DFT results

With transition-state theory on r2SCAN+rVV10, we obtain for the reaction C4H10N* + H2 → BuNH2 + H* at a full inhibitor layer of butylamine (bound by BuNH2 → C4H10N* + ½ H2; 6.1 per nm²) on clean Cu(111) (in-plane cell area 1.48 nm², pressure of the gas 10 Pa) (remark: this method missed its lab check on layers' densities and losses; with estimated vibrations) an Arrhenius activation energy of the gaseous product's desorption step, 250 °C of 0.88 eV, a log10 of the pre-exponential of the product desorption step in s⁻¹ at 250 °C of 18.3 and a log10 of the desorption rate constant of the gaseous product in s⁻¹ at 250 °C of 9.9.

With transition-state theory on ωB97M-V//r2SCAN+rVV10, we obtain for the reaction Ru(tmm)(CO)3 → Ru(tmm)(CO)2* + CO (Ru(tmm)(CO)3 = tricarbonyl(trimethylenemethane)ruthenium) on Si-CH3-terminated amorphous SiO2 (4.1 groups per nm²) (in-plane cell area 1.45 nm², pressure of the gas 10 Pa) (remark: not checked against measurements; may include the release of crowding strain; one patch of a glass that a learned potential made; the slab may have a lower form) an Arrhenius activation energy of the gaseous product's desorption step, 250 °C of 0.14 eV and a log10 of the desorption rate constant of the gaseous product in s⁻¹ at 250 °C of 12.2.

Calculations on the reaction MoOF3* + H2 → MoHOF2* + HF on amorphous Si3N4 with 4.3 NH2 and 4.3 NH per nm², carrying the product of N-H* + MoOF4 → N-MoOF3* + HF (1.16 nm² cell, gas at 10 Pa) with transition-state theory on optB88-vdW//r2SCAN+rVV10 (remark: not checked against measurements; its edge-sharing tetrahedra may be unusually reactive; one patch of a glass that a learned potential made; the slab has a lower form; with estimated vibrations) yield an Arrhenius activation energy of the gaseous product's desorption step, 250 °C of 0.46 eV and a log10 of the desorption rate constant of the gaseous product in s⁻¹ at 250 °C of 11.7.

With transition-state theory on HSE06-D3(BJ)//r2SCAN+rVV10, we obtain for the reaction O-H* + RuCpEt(CO)2 → O-Ru(C5H5)(CO)2* + C2H6 (RuCpEt(CO)2 = dicarbonyl(cyclopentadienyl)(ethyl)ruthenium) on amorphous Ta2O5 with 4.7 OH per nm² (1.27 nm² cell, gas at 10 Pa) (remark: not checked against measurements; one patch of a glass that a learned potential made; the slab has a lower form) an Arrhenius activation energy of the gaseous product's desorption step, 250 °C of 0.18 eV and a log10 of the desorption rate constant of the gaseous product in s⁻¹ at 250 °C of 12.2.

With transition-state theory on HSE06-D3(BJ)//r2SCAN+rVV10, we obtain for the reaction O-H* + SiPh(OMe)3 → O-SiPh(OMe)2* + MeOH (SiPh(OMe)3 = trimethoxy(phenyl)silane) on OH-terminated amorphous HfO2 (6.7 OH nm⁻²) (in-plane cell area 1.19 nm², pressure of the gas 10 Pa) (remark: not checked against measurements; one patch of a glass that a learned potential made) an Arrhenius activation energy of the gaseous product's desorption step, 250 °C of 0.51 eV and a log10 of the desorption rate constant of the gaseous product in s⁻¹ at 250 °C of 11.5.

With transition-state theory on ωB97M-V//r2SCAN+rVV10, we obtain for the reaction O-H* + Ru(EtCp)2 → O-Ru(EtCp)* + EtCpH (Ru(EtCp)2 = bis(ethylcyclopentadienyl)ruthenium) at a full inhibitor layer of (dimethylamino)trimethylsilane (bound by SiMe3(NMe2) + H* → SiC3H9* + C2H7N; 2.7 per nm²), less one molecule per cell, on amorphous Al2O3 with 7.2 OH per nm² (1.11 nm² cell, gas at 10 Pa) (remark: not checked against measurements; one patch of a glass that a learned potential made; the slab has a lower form; with estimated vibrations) an Arrhenius activation energy of the gaseous product's desorption step, 250 °C of 1.38 eV and a log10 of the desorption rate constant of the gaseous product in s⁻¹ at 250 °C of 6.9.

With transition-state theory on r2SCAN+rVV10, we obtain for the reaction C2H3O2* + H2O → AcOH + OH* at a full inhibitor layer of acetic acid (bound by AcOH + OH* → C2H3O2* + H2O; 3.4 per nm²) on W native oxide, modeled as a-WO3 with 4.1 OH/nm² (in-plane cell area 1.46 nm², pressure of the gas 10 Pa) (remark: this method missed its lab check on layers' densities and losses; one patch of a glass that a learned potential made; other bonds change too) an Arrhenius activation energy of the gaseous product's desorption step, 250 °C of 0.44 eV, a log10 of the pre-exponential of the product desorption step in s⁻¹ at 250 °C of 16.2 and a log10 of the desorption rate constant of the gaseous product in s⁻¹ at 250 °C of 12.0.

Calculations on the reaction Mo(CO)5* + H2 → Mo(CO)5(H2) (which leaves the surface) on TiN(111), with a full layer of O in the places of the next N, and H on one O in three, carrying the product of Mo(CO)6 → Mo(CO)5* + CO (0.93 nm² cell, gas at 10 Pa) with transition-state theory on optB88-vdW//r2SCAN+rVV10 (remark: not checked against measurements; a structure isn't fully relaxed; the precursor's own reaction is doubtful) yield an Arrhenius activation energy of the gaseous product's desorption step, 250 °C of 0.60 eV and a log10 of the desorption rate constant of the gaseous product in s⁻¹ at 250 °C of 12.3.